DFT results

transition-state theory on HSE06-D3(BJ)//r²SCAN+rVV10 with a CCSD(T) cluster correction predicts that the etch step (*O)SiF3 + H2S(g) → *OH + SiF3(SH)(g) (H2S breaking the last Si-O back bond; once the site has reacted with 2 HF) on a-SiO2 surface with OH coverage of 4.1 nm⁻² (Si site with initial Si-F bond lengths of 1.56, 1.57 and 1.57 Å and Si-O of 1.60 Å, cleavage of the 1.60 Å bond, 1.45 nm² surface cell) (remark: r2SCAN+rVV10 missed its lab check on barriers; one patch of a glass that a learned potential made; one site of one small amorphous model; the surface is metastable, as it has a lower form) has a log10 of the rate of crossing the barrier in s⁻¹ (from the gas at 1 Torr, per free site, 25 °C) of -22.5, a log10 of the rate of crossing the barrier in s⁻¹ (from the gas at 1 Torr, per free site, 250 °C) of -12.1, a log10 of the rate of crossing the barrier in s⁻¹ (from the gas at 1 Torr, per free site, 600 °C) of -6.4, a log10 of the rate constant of crossing the barrier in s⁻¹ (from the adsorbed state, 25 °C) of -18.9, a log10 of the rate constant of crossing the barrier in s⁻¹ (from the adsorbed state, 250 °C) of -6.0 and a log10 of the rate constant of crossing the barrier in s⁻¹ (from the adsorbed state, 600 °C) of 0.9.

transition-state theory on HSE06-D3(BJ)//r²SCAN+rVV10 with a CCSD(T) cluster correction gives the reaction O-H* + SiH2Cl2 → O-SiH2Cl* + HCl (first ligand exchange) on 2×1-reconstructed silicon (100) surface with each dimer capped by one OH and one H, every OH at the same end along the row (1.18 nm² supercell) (remark: r2SCAN+rVV10 missed its lab check on barriers) a log10 of the rate of crossing the barrier in s⁻¹ (from the gas at 1 Torr, per free site, 100 °C) of -0.9, a log10 of the rate of crossing the barrier in s⁻¹ (from the gas at 1 Torr, per free site, 200 °C) of -0.7, a log10 of the rate of crossing the barrier in s⁻¹ (from the gas at 1 Torr, per free site, 300 °C) of -0.5, a log10 of the rate of crossing the barrier in s⁻¹ (from the gas at 1 Torr, per free site, 400 °C) of -0.4, a log10 of the rate constant of crossing the barrier in s⁻¹ (from the adsorbed state, 100 °C) of 4.3 and a log10 of the rate constant of crossing the barrier in s⁻¹ (from the adsorbed state, 200 °C) of 5.9.